In-Ga-Zn oxide (amorphous, 2:1:2 metal atomic ratio), Zn atom (bonded to 4 O; 3.77 Å from the defect) at interstitial H (charge -1; as H on metal; nearest metals Zn at 1.7 Å, In at 1.8 Å, In at 2.4 Å, In at 3.1 Å and Zn at 3.6 Å) by LAK on r²SCAN geometries (remark: such values missed their lab check; a learned potential made the glass; usually not the lowest form at this charge) => zinc-67 quadrupolar coupling C_Q -24.5 MHz
otherwise H-covered Si(110), band of the symmetric Si-H stretch of SiH3 bonded to Si (one mode per cell) at the reacting site before the step Si2H5* → SiH* + SiH4(g) (at two bonded surface atoms (Si-Si2H5 and Si-H)), 1.3 nm² cell by DFT (PBEsol) (remark: not checked against measurements) => IR band intensity per simulation cell (electric field along the surface normal) 25 km/mol
non-crystalline InGaZnO₄, Zn atom (bonded to 4 O; 2.94 Å from the defect) at interstitial H (charge -1; as a hydroxyl; nearest metals Zn at 2.3 Å, Ga at 2.3 Å, Ga at 2.5 Å, Ga at 2.6 Å and Zn at 2.9 Å) by HSE06 on r²SCAN geometries (remark: such values missed their lab check; a learned potential made the glass; it may ionize in a larger cell; metals trap two of the electrons, and in HSE06 such forms are almost never as stable as charge +1) => zinc-67 quadrupolar coupling C_Q 14.7 MHz
In-Ga-Zn oxide (amorphous, 5:1:6 metal atomic ratio), O atom (bonded to 3 In and 1 Zn at 1.97 to 2.18 Å), defect-free, quenched sample 3 by r²SCAN with semicore states (remark: such values missed their lab check; a learned potential made the glass; the sign means little, as η is near 1) => NQCC C_Q for ¹⁷O -1.45 MHz
amorphous HfOF2, reaction Hf* + 4 F* + 2 Al(CH3)3(g) → Hf vacancy + HfF2(CH3)2(g) + 2 AlF(CH3)2(g) at a top Hf atom (originally bonded to 6 F), 1.39 nm² cell by RPBE//r²SCAN+rVV10 (remark: r2SCAN+rVV10 missed its lab check on which materials etch; one site of one small amorphous model) => net reaction energy per atom removed 1.19 eV
sinoite (disilicon dinitride oxide), complex formed by a B dopant on a Si site and a P dopant on a Si site (B(Si)–P(Si)), charge 0, atom: O with 1 P at 1.48 Å, 1.5 Å from the defect by r2SCAN meta-GGA => O Bader charge q (ground state) -1.48 e, change in O Bader charge relative to the perfect crystal 0.16 e
reaction NH₃ + Si(OH)(NHSiH₃)₃ → SiH₃(NH₂) + Si(OH)(NH₂)(NHSiH₃)₂ in aqueous solution, undissociated molecules at 1 mol/L in pure water, no explicit solvent by r²SCAN-D4/SMD//B3LYP-D4 (remark: checked against only a few measurements) => ΔG_rxn at 25 °C 10.1 kJ/mol
SiHN(CH₃)₂ on Si-terminated NbSi₂(101̄2) by rev-vdW-DF2 => minimum bond length from adsorbed-species nitrogen to surface silicon 1.94 Å, d_min(Si_ads-Si_surf) 2.53 Å, minimum bond length from adsorbed-species silicon to surface niobium 2.62 Å, length of the C–N bond in the adsorbed state 1.48 Å, length of the N–Si bond in the adsorbed state 1.95 Å, length of the Si–H bond in the adsorbed state 1.51 Å
gas-phase reaction InMe(OH)2 → In(OH)2 + Me by ωB97M(2)//PBE0-D3(BJ) (remark: not checked against measurements) => ΔH_diss(298 K) of the bond 265.2 kJ/mol
magnesium oxide, Mg monovacancy (V(Mg)), charge +1, spin 3/2, about C2v symmetry, nucleus: O with 5 Mg at 2.01 to 2.05 Å, 3.07 Å from the atom with the most spin by DD-PBE0 on HSE06 geometries (remark: HSE06, which gave the structure, may spread the hole too far; the sign means little, as η is near 1) => nuclear quadrupole coupling constant of ¹⁷O -0.83 MHz
W-site Al at the symmetric tilt grain boundary with (112) boundary plane and [11̄0] tilt axis in C11b WSi₂, substituting on the most compressed W site, one solute atom per 0.82 nm² by r2SCAN meta-GGA (remark: not checked against measurements; the solute relaxes over 1 Å off that site) => E_seg relative to a substitutional site in bulk WSi₂ (negative if bound) -0.69 eV
fluorosilicate glass (SiOF) with 7% F (modelled as Si36F8O68), reaction Si-F + H2 → Si-H + HF of one molecule with one Si-F bond, at the bond with the lowest transition state found by r²SCAN on r²SCAN+rVV10 geometries (remark: barely checked against measurements; the glass is a bond-switching model; probably about 0.2 eV too low, to judge by coupled cluster on molecules) => barrier to reaction from the molecule's energetically most favourable state beside the bond 2.60 eV
product-side complex on the gas-phase abstraction pathway from AlF₃ + H to AlF₂ + HF, doublet by PW6B95-D3(BJ)//ωB97X-D3(BJ) (remark: not checked against measurements) => enthalpy minus the summed enthalpies of the isolated reactants, all at 298 K 35.9 kJ/mol
e + Al(NH₂)₃ → NH₂ + Al(NH₂)₂+ + 2e (dissociative ionization, gas phase) by PBE0-D3(BJ)//ωB97X-D3(BJ) (remark: not checked against measurements) => Eth (thermochemical, 0 K) 11.09 eV
SrRh₂P₂ [#139], r2SCAN structure by r²SCAN + SOC + Boltzmann transport with a constant mean free path (remark: the same calculation in r2SCAN missed its lab check; the mean Hall coefficient's sign depends on the scattering that is assumed) => ordinary Hall coefficient R0 at 295 K in a weak field parallel to a (negative for electron-like carriers) -0.397 ×10⁻¹⁰ m³/C, 295 K low-field ordinary Hall coefficient (B along c, electrons negative, holes positive) -1.49 ×10⁻¹⁰ m³/C, ordinary Hall coefficient R0 in the weak-field limit at 295 K, averaged over directions (negative for electron-like carriers) -0.761 ×10⁻¹⁰ m³/C
pristine Cu(111), reaction HfCp(NMe2)3 → C11H22HfN3* + H* (by C-H scission; HfCp(NMe2)3 = (cyclopentadienyl)tris(dimethylamido)hafnium) at a full inhibitor layer of butanethiol (bound by BuSH → C4H9S* + ½ H2; 6.1 per nm²), 1.48 nm² cell by rev-vdW-DF2//r²SCAN+rVV10 (remark: not checked against measurements; a surface atom is drawn up, over an unknown barrier; from a constrained structure, not a true saddle) => transition-state level, with the zero of energy at the separated reactants 3.92 eV, energy barrier with respect to the adsorbed state 4.39 eV, change in transition-state energy due to the inhibitor (inhibited − uninhibited, most favorable site on each) 4.27 eV
the reaction CHCHC* → CHC* + CH* on Ir(111) by r²SCAN+rVV10//rev-vdW-DF2 (remark: the same calculation in rev-vdW-DF2 missed its lab check) => intrinsic activation energy of the surface step, from the adsorbed reactant 1.32 eV
CsCl-type IrAl, r2SCAN structure by r²SCAN + SOC + Boltzmann transport with a constant relaxation time (remark: the same calculation in r2SCAN missed its lab check on Hall coefficients for a constant mean free path; the mean Hall coefficient's sign depends on the scattering that is assumed) => normal Hall coefficient at 295 K (low field, negative for n-type conduction) 3.23 ×10⁻¹⁰ m³/C
the gas-phase abstraction TaF5 + CH3 → TaF4 + CH3F by transition-state theory with Eckart tunneling on ωB97M-V//ωB97X-D3(BJ) (remark: not checked against measurements; strong spin-orbit coupling is left out) => log10 of the fraction of collisions leading to reaction at 100 °C (high-pressure limit) -23.7, log10 of the fraction of collisions leading to reaction at 200 °C (high-pressure limit) -19.4, log10 of the fraction of collisions leading to reaction at 300 °C (high-pressure limit) -16.6, log10 of the fraction of collisions leading to reaction at 400 °C (high-pressure limit) -14.5
the (21-32) twin boundary in hcp Re by r²SCAN + Landauer transport (remark: this method missed its lab check) => specific resistance (resistance × area) 1.22 fΩ m², 1 − T̄ (T̄ = mean electron transmission probability) 58.9 %, G/A (Landauer) 0.4823 ×10¹⁵ S/m²
the gas-phase dissociation BF2(OH2) → BF(OH2) + F by CCSD(T)//ωB97X-D3(BJ) (remark: not checked against measurements; a ligand is only loosely held, with no true bond) => bond dissociation energy at 0 K 4.87 eV
Co/Si-terminated CoSi(100) with adsorbed SiH₂Cl₂ by optB88-vdW//rev-vdW-DF2 (remark: the same calculation in rev-vdW-DF2 missed its lab check on binding energies; some starts fell apart, so it may be short-lived) => harmonic-oscillator adsorption free energy at 10 Pa, 200 °C -0.33 eV, harmonic-oscillator adsorption free energy at 10 Pa, 300 °C -0.07 eV, harmonic-oscillator adsorption free energy at 10 Pa, 400 °C 0.18 eV
W/h-BN (one W atom, pristine unsupported monolayer), where it lands, in a periodic sheet of 72 atoms by HSE06+rVV10 on r²SCAN+rVV10 geometries => ε_HOMO relative to E_vac on the atom's side -4.38 eV, E_LUMO − E_vac (atom side) -2.28 eV
clean Si(001)-2×1, strained by −1.5% in its plane, reaction Sn (adatom) + Si (top layer) → Sn (top layer) + Si (adatom) (an adatom's exchange into the top layer), 2.29 nm² cell by transition-state theory on HSE06-D3(BJ)//r²SCAN+rVV10 (remark: not checked against measurements; a bare dimer is flat rather than buckled in some state; a spin crossing wasn't calculated) => log10(k/s⁻¹) from an intermediate at 400 °C 2.4, log10(k/s⁻¹) from an intermediate at 600 °C 4.8, log10(k/s⁻¹) from an intermediate at 800 °C 6.4, log10(k/s⁻¹) from an intermediate at 1000 °C 7.4
the sublimation 1/2 In2(C7H10F6NO2)2(Me)4(s) → InC9F6H16NO2(g) (C7H10F6NO2 has SMILES COCCNCC([O-])(C(F)(F)F)C(F)(F)F), molecular crystal, space group P21/c, 2 formula units per primitive cell by rev-vdW-DF2 (remark: this method missed its lab check on differences between like compounds; probably too high, as the crystal has no thermal expansion or disorder) => solid-to-vapor entropy change at 1 bar and 298 K 246 J/(mol K)
gas-phase reaction AgCl(NMe3) → AgCl + NMe3 by PBE0-D3(BJ) => R(Ag-N_LG) in the reactant, LG = leaving group 2.185 Å, total Wiberg-Mayer bond order to the leaving ligand 0.26, relaxed force constant of the breaking bond 112 N/m, Σq_Bader over the atoms of the leaving ligand, reactant state 0.16 e, bond snapping energy (electronic, unrelaxed fragments) 138 kJ/mol
gaseous CClBr2I, name: dibromochloroiodomethane by CCSD(T)//ωB97X-D3(BJ) => vertical ionization energy 9.68 eV
first transition state in the aqueous cleavage of the Ge-H bond of Ge(SiH3)(OH)2-H (a cluster model of SiGe) by HF2⁻, 3 further explicit waters, etchant at 1 mol/L, associative path; at this point: Ge-F forms and H transfer by B3LYP-D4/C-PCM => Ge–H_LG distance (LG: leaving group) 1.539 Å, magnitude of the imaginary wavenumber 43 cm-1, length of the forming Ge–F bond 2.852 Å, forming bond–leaving group bond angle 85 deg
rutile-structured TiO₂ with Ba-for-Ti and F-for-O substitutions (1 and 2, respectively, per 16-f.u. supercell), lowest arrangement found, stress-free, space group P1, the ideal rutile cell's axes a ≤ b by PBEsol on r²SCAN+rVV10 geometries (remark: this method missed its lab check; the rutile cell is partly reconstructed; the rutile cell can't hold a distortion that may lower it) => a-axis high-frequency permittivity ε∞ 6.40, optical dielectric constant along the b axis 6.34, high-frequency dielectric constant along c 7.44
gaseous tris(dimethylamido)bismuth (Bi(NMe2)3), C atom (bonded to 3 H and N; one of 6 alike), isolated molecule by PBEsol ΔSCF on r²SCAN+rVV10 geometries (remark: its lab check passed, but lacked some of these elements) => C 1s BE (vs. E_vac, one-point calibration to experiment) 290.77 eV, C 1s binding energy shift relative to C bonded to 4 H in gas-phase CH₄ -0.07 eV
atomistic model 3 of SiO₂ on the (001) surface of silicon, Si atom (bonded to 4 Si at 2.39 to 2.55 Å; 0.8 Å from the defect's centre; 4.2 Å into the Si from the interface) at a Si vacancy (charge -1; spin moment 1 μB; 4.8 Å into the Si from the interface) in a stack by r²SCAN ΔSCF on HSE06 geometries (remark: atoms' shifts narrowly missed their lab check; one small model of the interface; the mean of any spin-split line; atoms move off their sites; the frozen core made Si's shifts 12% too large in test molecules) => Si 2p core-level shift relative to the same atom in the defect-free structure 0.21 eV
clean NiSi(010) (Pnma setting, b the shortest axis), Ni atom (in C3NiO3; bonded to 3 C, and to Si and 2 Ni of the surface) of reacted Ni(CO)4 (split into C3NiO3 (on Ni and Si) and CO (on Ni)), coverage 0.89 per nm² by RPBE ΔSCF on r²SCAN+rVV10 geometries (remark: not checked against measurements; the thin slab distorts; the surface is metastable, as it has a lower form; other products may be lower; less sure for a transition metal in a compound) => Ni 2p3/2 BE shift from Ni with 4 bonded C neighbors in Ni(CO)₄ vapor (WF of the adsorbate-free surface added) -2.95 eV